monoclinic Ba4HgSi (space group P21/m)
functional: linear response in PBEsol
electron-phonon coupling strength: 0.74

orthorhombic ScAsS3 (space group Cmc21)
functional: DD-r²SCANH with spin-orbit coupling
bandgap difference (lowest direct − fundamental, DD-r2SCANH): 0.50 eV

K2AgAu2 (space group Imm2)
functional: r²SCAN+rVV10
modulus of rigidity (G): 15 GPa
modulus of elasticity: 41 GPa

hexagonal La2AlI3 (space group P-6m2)
functional: r²SCAN
intermediate principal plasma energy normalized to the largest: 1
solar absorptance αs (flat surface): 74 %
light transmittance τv of a layer of thickness 200 nm under daylight illumination: 2 %
−ε′/ε″ (555 nm): 0.00
555 nm reflectivity: 20 %
absolute reflectance anisotropy between polarizations at 555 nm: 2 points

rhombohedral LiBeSb(11-20) slab (space group R3m)
functional: r²SCAN+rVV10
E_surf: 0.9 J/m²

Ba6Y2CoTa3O18 (space group R-3)
functional: HSE06
calculated direct band gap: 4.68 eV
calculated band gap with SOC: 4.63 eV

monoclinic InAsS (space group P21/m)
functional: r²SCAN+rVV10
modulus of rigidity (G): 32 GPa
modulus of elasticity: 82 GPa

orthorhombic Ta2MoO8 (space group Cmm2)
functional: r²SCAN+rVV10
modulus of rigidity (G): 111 GPa
modulus of elasticity: 286 GPa

rhombohedral Fe3Rh2 (space group R-3m)
functional: r²SCAN
bulk modulus K: 201 GPa

cubic Sr6Sn2NH (space group Fm-3m)
functional: r²SCAN
magnetic moment per atom: 0.0 μB/atom

triclinic V2Mo3O14 (space group P1)
functional: r²SCAN+U
average volume per atom: 13 Å³ per atom

orthorhombic Nd2Zn6PbGe2 (space group Amm2)
functional: r²SCAN, Reuss's bound at 300 K
Reuss bulk modulus KR at 300 K (r2SCAN): 71.6 GPa

SrLa2Nb2WO12 (space group I41/a)
functional: r²SCAN
κ-weighted median phonon MFP (r2SCAN, BTE, 600 K): 6.5 nm
average LTC at 600 K excluding isotope scattering, from r2SCAN Boltzmann transport calculations: 1.62 W m-1 K-1
Γ_4ph/Γ_total of heat-carrying phonons at 600 K (r2SCAN, BTE): 10.2 %

orthorhombic MoO2Cl2 (space group Cmc21)
functional: r²SCAN
modulus of rigidity (G): 9 GPa
modulus of elasticity: 20 GPa

orthorhombic ordered Sn0.5Ge0.5Te (space group Pmc21)
functional: HSE06 with spin-orbit coupling
calculated bandgap: 0.4 eV

monoclinic Na4MoO5 (space group P21/c)
functional: r²SCAN
magnetic moment per atom: 0.0 μB/atom